According to LDA on r²SCAN+rVV10 geometries, a (111)-cut slab of cubic HfO2 (P-43m) with 5 cationic layers and vacuum on both sides (at +3% biaxial strain, bare, held to its symmetry) (remark: not checked against measurements) has a ΔE_bulk of the parent crystal at the same strain vs. the strain-free m-phase (P21/c) of 205.1 meV per cation.
According to B2GP-PLYP-D3(BJ)//ωB97X-D3(BJ), gaseous CH2=C=O (name: ketene) has a vertical ionization energy of 9.70 eV and an IP_ad of 9.50 eV.
At the transition-state theory with Eckart tunneling on PBE0-D3(BJ)//ωB97X-D3(BJ) level, the gas-phase proton-transfer reaction AlF3 + H2O2 → Al(OOH)F2 + HF (remark: the same calculation in ωB97M-V missed its lab check on rates; overstated, as the saddle lies below the reactants; the pair may be trapped as a complex) shows a log10 k_HPL at 100 °C (k in cm³/molecule/s) of -13.9, a log10 k_HPL at 200 °C (k in cm³/molecule/s) of -13.6, a log10 k_HPL at 300 °C (k in cm³/molecule/s) of -13.4 and a log10 k_HPL at 400 °C (k in cm³/molecule/s) of -13.3.
According to PBEsol at r²SCAN's lattice, the complex formed by the lithium interstitial and carbon replacing oxygen in α-quartz silica (P3_221) (charge 0, C1 symmetry, local vibrational mode: the highest of 2 found about its light atoms, in a phonon gap) (remark: its lab check passed, but had no case like this; further local modes may be missing) has a harmonic vibrational frequency of 957 cm-1.
According to DFT-r2SCAN, lanthanum replacing hafnium in ordered Hf0.5Zr0.5O2 (P2_1) (alloy with an ordered atomic arrangement) has a dNN(La–O) at q = +1 of 2.30 angstrom and an off-center displacement of La (charge state +1) of 0.25 angstrom.
According to rev-vdW-DF2, (CH3)3CNH2 adsorbed on Ru(0001) has a nearest surface Ru distance from adsorbate N of 2.23 angstrom, a max. C-C bond length (adsorbate) of 1.54 angstrom and a d_C–N of the adsorbed species of 1.51 angstrom.
According to RPBE-D3//r²SCAN+rVV10, InCl3 adsorbed on hydroxylated wurtzite ZnO(10-10), with 3.0 terminal OH, 3.0 bridging OH and 3.0 H2O per nm² (adsorbed as the whole molecule, 0.75 per square nanometre) (remark: not checked against measurements; counts from the monomer, though the vapour can be largely dimers; a bond of the surface opens) has an electronic adsorption energy ΔE_ads, exothermic negative of -1.69 eV.
According to ωB97X-D3(BJ), gaseous SeOCl2⁺ (doublet, cation of: dichlorooxoselenium) has a zero-point energy correction of 0.135 eV.
According to DFT-r2SCAN, an In atom (bonded to 5 O; to 6 O without the defect; 2.45 Å from the defect) at an O vacancy (charge +2; the missing O was bonded to 1 In, 1 Ga and 2 Zn; nearest metals Zn at 2.4 Å, In at 2.5 Å, Zn at 2.7 Å, Zn at 2.9 Å and Ga at 3.0 Å) in amorphous InGaZnO_x (In/Ga/Zn molar ratio 1/1/2) (remark: not checked against measurements; a learned potential made the glass; includes a lasting rearrangement of the glass; without the cell's charged background, about 0.2 eV higher per unit of positive charge; with the core hole its sign may differ) has an initial-state In 1s core-level shift (CLS) from the mean In binding energy in the defect-free film of -0.05 eV and an In 1s binding energy shift without final-state effects, relative to the same atom in the absence of the defect of 0.33 eV.
According to r²SCAN-D4/SMD//B3LYP-D4, the aqueous cleavage of the Si-N bond of SiH(OH)2-NHSiH3 (a cluster model of silicon nitride) by HF with H3O⁺ (3 further explicit waters, etchant at 1 mol/L, its parts already together, associative path) (remark: this method missed its lab check; ωB97M-V's Si-N barriers are far below those from measured etch rates) has a Gibbs free energy of activation ΔG‡ at 25 °C for the greatest climb from the reactants or any previously reached minimum of 26.8 kJ/mol and a log₁₀(k_TST/s⁻¹) per bond (25 °C, [preassociated etchant] = 1 M) of 8.1.
At the LAK + defect scattering theory level, F on Si's site in NiSi (Pnma) (remark: not checked against measurements) shows an isotropic average of the dilute-limit defect resistivity per at.% of 29.0 μΩ cm per at.%.
At the transition-state theory on r²SCAN+rVV10 level, the reaction Mo(C6H6)* + H2 → MoH(C6H6·H)* on amorphous Si3N4 with 4.3 NH2 and 4.3 NH per nm², carrying the product of Mo(C6H6)2 → Mo(C6H6)* + C6H6 (1.16 nm² cell, gas at 10 Pa) (remark: not checked against measurements; a lower path may exist; its edge-sharing tetrahedra may be unusually reactive; its electronic state is in doubt; one patch of a glass that a learned potential made; the precursor's own reaction is doubtful; the slab has a lower form; with estimated vibrations) shows a base-10 logarithm of the reverse rate coefficient in s⁻¹ at 250 °C of 7.0.
According to DFT-r2SCAN, N_O in amorphous Ga-Zn oxide (Ga:Zn = 2:1) (in the 0 charge state, N bonding to Ga, Ga and Zn at 1.86, 1.93 and 1.96 Å, respectively) (remark: a learned potential made the glass) has a Bader effective charge of that N of -1.16 e.
According to rev-vdW-DF2//r²SCAN+rVV10, the reaction Sr* + 2 F* + Zn(C2H5)2(g) → Sr vacancy + SrF(C2H5)(g) + ZnF(C2H5)(g) at a top Sr atom (originally bonded to 7 F) on SrF2(111) (1.29 nm² cell) (remark: r2SCAN+rVV10 missed its lab check on which materials etch) has an overall reaction energy, normalized per atom removed of 7.79 eV.
At the a mean-field microkinetic model on rev-vdW-DF2 (worse than guessing on published processes) level, thermal ALD of RuAl on Al-terminated RuAl(100) from Ru3(CO)12, then Al(CH3)3 (doses: 10 Pa for 2 s then 100 Pa for 10 s, with 5 s purges) (remark: this model missed its lab check; growth from the precursor alone may be false; the model has no sink for the precursor's carbon, so any that stays limits growth; no growth of RuAl, with solid C favoured; that may be false, as this functional puts deposition too far uphill) shows a net Al deposition per ALD cycle at 100 °C of 0.00 atoms/nm², a net Ru deposition per ALD cycle at 100 °C of 0.00 atoms/nm², a net Al deposition per ALD cycle at 200 °C of 0.00 atoms/nm², a net Ru deposition per ALD cycle at 200 °C of 0.00 atoms/nm², a net Al deposition per ALD cycle at 300 °C of 0.00 atoms/nm² and a net Ru deposition per ALD cycle at 300 °C of 0.00 atoms/nm².
At the DFT-r2SCAN level, an O atom (bonded to 4 In; 3.85 Å from the defect) at an O vacancy holding two H (charge +2; as one H on metal and a hydroxyl; the missing O was bonded to 3 In; nearest metals In at 1.8 Å, In at 2.3 Å, In at 2.3 Å, In at 3.2 Å and In at 3.6 Å) in amorphous InGaZnO_x (In/Ga/Zn molar ratio 10/1/1) (remark: such values missed their lab check; a learned potential made the glass) shows a NQCC C_Q for ¹⁷O of 2.47 MHz and an electric field gradient asymmetry parameter of 0.09.
At the ωB97M-V//ωB97X-D3(BJ) level, gaseous Rh(C5Me5)(CO) (name: carbonyl(pentamethylcyclopentadienyl)rhodium) (remark: a ground state's spin is unsure) shows a triplet energy relative to the singlet (without ZPE) of 0.11 eV.
At the HSE06-D3(BJ)//r²SCAN+rVV10 level, the reaction AsH3(g) → AsH2* + H* (dissociative adsorption) at the two atoms of one dimer (bare Si and bare Si) on clean Si(001)-(2×1) with a single substitutional Sb in the top layer, at the nearest equivalent site not directly bonded to the reaction site (periodic surface cell, 2.36 nm²) (remark: not checked against measurements) shows an adsorption energy prior to reaction, negative for binding of -1.16 eV and an E(product) − E(separated reactants) of -2.67 eV.
At the PBE0-D3(BJ)//ωB97X-D3(BJ) level, non-resonant production of the fragment ion pair Ag⁺ + OH⁻ by electron impact on gaseous Ag(OH) (remark: not checked against measurements) shows an Eth (thermochemical, 0 K) of 8.24 eV.
At the HSE06 on r²SCAN+rVV10 geometries level, polar orthorhombic (Pca21) ZrO2 with La on 6.25% of the cation sites and Ta on 6.25% of the cation sites (stress-free, one quasi-random Zr28La2Ta2O64 cell, uniform polarization reversal with the polar and spacer layers swapping roles) shows a calculated band gap Eg (at the transition state) of 5.39 eV.
According to ωB97M-V//ωB97X-D3(BJ), the gas-phase dissociation Zr(OtBu)2⁻ → Zr(OtBu) + OtBu⁻ (remark: not checked against measurements) has an energy change on dissociation at 0 K of 3.91 eV.
At the harmonic transition-state theory on RPBE//rev-vdW-DF2 level, the reaction Ti(N(CH3)2)2(NH3)Cl* → Ti(N(CH3)2)2(NH2)Cl* + H* on N/Ti-terminated TiN(100) shows a log10(k1/s⁻¹), forward step, T = 200 °C of 2.6, a log10(k1/s⁻¹), forward step, T = 300 °C of 4.1, a log10(k1/s⁻¹), forward step, T = 400 °C of 5.2 and a log10 of the site-normalized backward rate constant in s⁻¹ at unit coverages, 300 °C of 1.1.
According to HSE06 on r²SCAN geometries, an O atom (bonded to 2 Ga and 1 Zn; 3.52 Å from the defect) at an O vacancy holding one H (charge -1; as H on metal; the missing O was bonded to 1 In and 2 Zn; nearest metals Zn at 1.9 Å, In at 2.4 Å, Zn at 2.8 Å, Ga at 3.2 Å and Ga at 3.4 Å) in reduced-density amorphous InGaZnO4 (ρ = 5.24 g cm⁻³) (remark: such values missed their lab check; a learned potential made the glass; metals trap two of the electrons, and in HSE06 such forms are almost never as stable as charge +1) has a NQCC C_Q for ¹⁷O of 4.23 MHz.
According to scalar-relativistic Hartree-Fock, an isolated neutral Mg–S atom pair (lowest-lying state found, measured from the free-atom dissociation limit) (remark: not checked against measurements) has an E_int at R = 0.9 Å of 75.27 eV, an E_int at R = 1 Å of 51.78 eV, an E_int at R = 1.1 Å of 36.52 eV, an E_int at R = 1.2 Å of 25.86 eV, an E_int at R = 1.3 Å of 17.96 eV and an E_int at R = 1.4 Å of 12.04 eV.
At the ωB97M-V//ωB97X-D3(BJ) level, the gas-phase dissociation Ti(SiH3)Cl3 → Ti(SiH3)Cl2 + Cl (remark: not checked against measurements) shows a bond dissociation energy at 0 K of 4.14 eV.
According to rev-vdW-DF2//r²SCAN+rVV10, the reaction GeH4(g) → GeH3* + H* (dissociative adsorption; GeH3 goes to the Ga rest atom and H to the Ga adatom) at an adatom and the nearest rest atom (bare Ga and bare Ga) on clean GaN(0001)-(2×2) with Ga adatoms (periodic surface cell, 1.05 nm²) (remark: r2SCAN+rVV10 missed its lab check on barriers) has an activation energy from the adsorbed state of 0.54 eV, an energy of the transition state above the separated reactants of 0.10 eV, an activation energy for the back reaction of 1.60 eV and an overall activation energy, largest rise from any state to a later one of 0.54 eV.
At the harmonic transition-state theory on RPBE//rev-vdW-DF2 level, the surface reaction CNH2(ads) → NH2(ads) + C(ads) on aluminum-terminated γ-TiAl(110) shows a log10(k1/s⁻¹), forward step, T = 200 °C of 7.0, a log10(k1/s⁻¹), forward step, T = 300 °C of 8.1, a log10(k1/s⁻¹), forward step, T = 400 °C of 8.9 and a log10 of the site-normalized backward rate constant in s⁻¹ at unit coverages, 300 °C of 1.9.
According to DFT-r2SCAN, HfO2, tetragonal, S.G. P42/nmc, 6.25% of cation sites occupied by C (fully relaxed, single Hf30C2O64 SQS) (remark: not checked against measurements; the tetragonal cell is distorted, and is tetragonal only on average; the cell is held, and may deform if free) has a tr(ε∞)/3 of 4.58.
At the HSE06 on r²SCAN geometries level, an O atom (bonded to 3 Ga at 1.86 to 1.89 Å) (the 2nd highest in coupling of 3 such) in amorphous-phase Ga2O3 (non-defective cell, melt-quench realization 1) (remark: such values missed their lab check; a learned potential made the glass) shows a NQCC C_Q for ¹⁷O of 6.20 MHz.
At the optB88-vdW//rev-vdW-DF2 level, cobalt diphosphide (P2_1/c) (remark: not checked against measurements) shows an E_form (from solid Co and black phosphorus) of -0.54 eV/atom.
At the HSE06-D3(BJ)//r²SCAN+rVV10 level, the etch step *ZrF + HF(g) → *ZrF-F + H (on 1 O) (HF splitting its H-F bond; once the site has reacted with 1 HF) on uncovered monoclinic ZrO2 (-111) (1.33 nm^2 surface supercell) (remark: not checked against measurements; a higher saddle may lie on the way; the saddle covers only a later part of the step; the saddle covers only part of the step) shows an energy barrier for the back reaction of 0.00 eV.
According to r²SCAN+rVV10//rev-vdW-DF2, CH2CHC* → CH2* + CHC* on Co/Si-terminated CoSi(100) (remark: not checked against measurements; the slab's lower magnetic state isn't used) has a reaction energy relative to isolated adsorbed species, without coadsorbate interactions of 0.89 eV.